{"formula": "YRhP", "sg": "P-62m, no. 189", "xc": "GGA-PBE", "ΔE_f [eV/atom]": -1.2}
{"formula": "CrPS3", "sg": "C2/m, no. 12", "xc": "r²SCAN+rVV10", "ΔE_f [eV/atom]": -0.6}
{"formula": "MnCuSb", "sg": "P4/nmm, no. 129", "xc": "GGA-PBE", "ΔE_f [eV/atom]": 0.1}
{"formula": "Rb2InCrCl6", "sg": "P2_1/c, no. 14", "xc": "r²SCAN+U", "ΔE_f [eV/atom]": -1.7}
{"formula": "Bi2VO5", "sg": "Imm2, no. 44", "xc": "r²SCAN+U", "ΔE_f [eV/atom]": -1.7}
{"formula": "Pt2MnAl", "sg": "P4/mmm, no. 123", "xc": "r²SCAN", "ΔE_f [eV/atom]": -0.9}
{"formula": "PbTiO3", "sg": "P4_122, no. 91", "xc": "GGA-PBE", "ΔE_f [eV/atom]": -2.3, "experiment": "PbTiO3 (tetragonal, P4mm): formation enthalpy -1145.2 kJ/mol (298 K)"}
{"formula": "Cs3OH(OH)2·2H2O", "sg": "Amm2", "xc": "r²SCAN", "ΔE_f [eV/atom]": -1.1}
{"formula": "MgMoF6", "sg": "R-3", "xc": "r²SCAN+U", "ΔE_f [eV/atom]": -3.2}
{"formula": "CsKMnFe4O9", "sg": "Cmcm, no. 63", "xc": "r²SCAN+U", "ΔE_f [eV/atom]": -1.8}
{"formula": "K11LiMn4O16", "sg": "I-42m, no. 121", "xc": "r²SCAN+U", "ΔE_f [eV/atom]": -1.8}
{"formula": "NdMg2Pt3Ga3", "sg": "Amm2, no. 38", "xc": "r²SCAN", "ΔE_f [eV/atom]": -0.9}
{"formula": "RbLuF4", "sg": "P-6, no. 174", "xc": "r²SCAN", "ΔE_f [eV/atom]": -3.9}
{"formula": "Li3Al2H8(BH4)", "sg": "P1, no. 1", "xc": "r²SCAN", "ΔE_f [eV/atom]": -0.2}
{"formula": "CaAuAs", "sg": "P6_3/mmc, no. 194", "xc": "r²SCAN", "ΔE_f [eV/atom]": -1.0}
{"formula": "LuFeO3", "sg": "Pnma, no. 62", "xc": "r²SCAN+rVV10", "ΔE_f [eV/atom]": -2.8}